the gas-phase dissociative electron attachment e⁻ + SiH(OH) → SiH + OH⁻
functional: CCSD(T)//ωB97X-D3(BJ)
remark: not checked against measurements
thermochemical threshold Eth(0 K): 3.35 eV

the gas-phase dissociative electron attachment e⁻ + MnF3 → MnF2⁻ + F
functional: CCSD(T)//ωB97X-D3(BJ)
remark: not checked against measurements; spin-contaminated
thermochemical threshold Eth(0 K): 2.06 eV

gas-phase EI fragmentation pathway BCl3(PH3) + e⁻ → [BCl3]⁺ + PH3 + 2e⁻
functional: CCSD(T)//ωB97X-D3(BJ)
remark: not checked against measurements
thermochemical threshold Eth(0 K): 11.75 eV

gas-phase dissociative electron attachment e⁻ + SeH(NMe2) → SeH⁻ + NMe2
functional: CCSD(T)//ωB97X-D3(BJ)
remark: not checked against measurements
thermochemical threshold Eth(0 K): -0.07 eV

the gas-phase dissociative electron attachment e⁻ + InCl2(OH2) → InCl(OH2)⁻ (as loosely held pieces) + Cl
functional: CCSD(T)//ωB97X-D3(BJ)
remark: not checked against measurements
thermochemical threshold Eth(0 K): 1.53 eV

the gas-phase dissociative ionization e⁻ + HfCp2(OH) → HfCp(OH) + Cp⁺ + 2 e⁻
functional: PBE0-D3(BJ)//ωB97X-D3(BJ)
remark: not checked against measurements
thermochemical threshold Eth(0 K): 12.61 eV

gas-phase electron-impact dissociative ionization OsS2 + e⁻ → S⁺ + OsS + 2e⁻
functional: CCSD(T)//ωB97X-D3(BJ)
remark: not checked against measurements; some of this molecule's thresholds have a large triples correction
thermochemical threshold Eth(0 K): 15.14 eV

gas-phase ion-pair formation e⁻ + SiBr(NMe2)2 → SiBr(NMe2)⁺ + NMe2⁻ + e⁻
functional: B2GP-PLYP-D3(BJ)//ωB97X-D3(BJ)
remark: not checked against measurements
thermochemical threshold Eth(0 K): 9.87 eV